We ran r2SCAN on Bi on P's site in zinc-blende AlP [F-43m] and found that its distance from the Bi atom to its nearest neighbour, Al (charge +1) is 2.63 Å and its displacement of the Bi atom from the lattice site (charge +1) is 0.08 Å.